compound & space group & case & functional & remark & result \\
\hline
(010)-oriented monoclinic AlIn$_{4}$P$_{3}$As$_{2}$ surface & Cm & t$_{film}$ = 8.3 Å & DFT (LDA) & - & EA 4.23 eV \\
rhombohedral CdScInO$_{4}$ & R3m & - & LAK & - & calculated widest DOS gap near the Fermi level E$_{F}$ 1.904 eV; calculated HOMO-LUMO gap 1.904 eV \\
B20 PtAl & P213 & neutral B interstitial, 32-atom cell, Al-rich & DFT-r2SCAN & - & formation enthalpy 2.82 eV \\
tetragonal strontium hafnate & - & La at the Sr position (La$_\text{Sr}$), site fraction 1/6 & DFT-PBEsol & - & length of lattice vector a 5.702 Å; unit-cell edge length c 8.268 Å; mean dopant–neighbour distance over the 8 closest atoms 2.682 Å; volume change per atom 0.016 % \\
GeSi3 & P3m1 & - & DFT-PBEsol & - & calculated E$_{g}$^dir 0.623 eV \\
monoclinic CaAsP$_{2}$ & C2/m & - & optB88-vdW & - & mean atomic volume 21.6 Å³ per atom \\
Sn3SeTe2 & P-3m1 & - & DFT-PBEsol & - & length of lattice vector a 4.373 Å; unit-cell edge length c 10.66 Å \\
orthorhombic ZnCaSrN$_{2}$ & Cmcm & - & DFT-PBEsol & - & bulk elastic modulus 78 GPa \\
tetragonal PtMn$_{3}$Fe$_{4}$ & P4/mmm & - & optB88-vdW & - & N(E) within ~0.4 eV of E$_{F}$ 1.392 states/eV per atom; spin polarization P close to the Fermi level 18.88 %; maximum spin magnetic moment on a single atom 2.101 μB \\
L10 NiPd & P4/mmm & - & DFT-PBEsol & doubtful: the cell and its end members may not have kept one structure & mixing enthalpy (reference states: Ni and Pd, both in space group Fm$\bar{3}$m) 38.84 meV atom⁻¹ \\
monoclinic HfTiO$_{4}$ (hafnium titanate) & C2/m & (100) surface, t$_{film}$ = 5.0 Å & DFT-PBEsol & - & surface energy per unit area 1.13 J m-2 \\
monoclinic Sb$_{4}$Se$_{3}$STe$_{2}$ & Pm & - & PET-MAD-S 1.6+D3(BJ) (machine-learned potential) & - & bulk elastic modulus 33 GPa \\
AcH2 & Fm-3m & (111) surface, 16.9 Å film & DFT-r2SCAN & - & geometric slab thickness excluding atomic radii 15.36 Å; shortest interatomic contact 2.441 Å \\
WMoSi4 & P21/m & neutral W vacancy, 24-atom cell & rSCAN & - & N(E) within ~0.4 eV of E$_{F}$ 0.090 states/eV per atom \\
(100)-oriented orthorhombic WHf surface & Cmmm & t$_{film}$ = 8.3 Å & DFT-PBEsol & - & N(E) within ~0.2 eV of E$_{F}$ 1.229 states/eV per atom \\
(110)-oriented half-Heusler PtTiGe surface & - & t$_{film}$ = 6.3 Å & optB88-vdW & doubtful: it includes the strain energy of another functional's geometry & surface energy per unit area 2.07 J m-2 \\
(100)-oriented orthorhombic Fe$_{2}$SeTe surface & Pmmn & t$_{film}$ = 3.9 Å & DFT-PBEsol & - & N(E) within ~0.2 eV of E$_{F}$ 1.057 states/eV per atom; spin polarization P close to the Fermi level -32.20 %; maximum spin magnetic moment on a single atom 1.168 μB \\
(010)-oriented orthorhombic WNb surface & Cmme & t$_{film}$ = 6.9 Å & DFT-PBE & - & N(E) within ~0.2 eV of E$_{F}$ 1.001 states/eV per atom \\
(001)-oriented orthorhombic Li$_{2}$HOI surface & Pnma & t$_{film}$ = 13.2 Å & DFT-PBE & - & geometric slab thickness excluding atomic radii 12.45 Å; shortest interatomic contact 0.973 Å \\
Mg4ZnO5 & Immm & (001) surface, 7.5 Å film & rigid-ion Morse (force field) & - & surface energy per unit area 2.04 J m-2 \\
monoclinic Al$_{2}$Ga$_{2}$SiO$_{8}$ & C2/m & - & PBE0 & - & calculated band gap E$_{g}$ 6.25 eV \\
trigonal Ti$_{2}$HfN$_{3}$ & P$\bar{3}$m1 & - & DFT-PBEsol & - & N(E) within ~0.4 eV of E$_{F}$ 0.357 states/eV per atom \\
LiI & Fm-3m & (001) surface, 8.9 Å film & DFT-PBEsol & - & surface energy per unit area 0.13 J m-2 \\
monoclinic NbTaP$_{2}$ & Cm & Si at the P position (Si$_\text{P}$) (site 3 of 6), site fraction 1/18 & DFT-PBEsol & - & N(E) within ~0.4 eV of E$_{F}$ 0.293 states/eV per atom \\